Calculated properties

Within r2SCAN meta-GGA, TaInS2 (P-6m2) is found to have a single-axis rms displacement u_rms (In, 0 K) of 0.053 angstrom, a single-axis rms displacement u_rms (Ta, 0 K) of 0.029 angstrom and a single-axis rms displacement u_rms (S, 0 K) of 0.045 angstrom.
Within HSE06+SOC, BiCa2Ba2PO (I4mm) is found to have a ni at 300 K of 3.8e+15 per cm³, a ni at 600 K of 4.6e+17 per cm³ and a ni at 900 K of 3.1e+18 per cm³.